According to r2SCAN on HSE06 geometries, a substitutional cadmium impurity at the zirconium site (Cd_{Zr}) in monoclinic ZrO2 [P2_1/c] (charge -1, spin 1/2, about C1 symmetry, nucleus: Zr with 7 O at 2.06 to 2.29 Å, 2.15 Å from the atom with the most spin) (remark: this charge is never the stable one; the isotropic part is numerically unsure by about 3 MHz; the isotropic part lacks core polarization; in a test radical the isotropic part was over 25% off the all-electron value) has an isotropic hyperfine parameter a for zirconium-91 of 9.67 MHz. At the hybrid DFT (HSE06) level, a substitutional lanthanum impurity at the hafnium site paired with a substitutional nitrogen impurity at the oxygen site (La_{Hf}–N_{O}) in ordered Hf0.5Zr0.5O2 [Pc] (polar orthorhombic phase, Hf and Zr in alternate (001) planes, charge +1, spin 1/2, on the O site with 2 Hf and 2 Zr at a mean 2.19 Å, about C1 symmetry, nucleus: Zr with 7 O at 2.00 to 2.38 Å and 1 N at 2.15 Å, 2.15 Å from the atom with the most spin) (remark: this charge is never the stable one; the isotropic part is numerically unsure by about 3 MHz; the isotropic part lacks core polarization) shows an isotropic hyperfine parameter a for zirconium-91 of 9.73 MHz.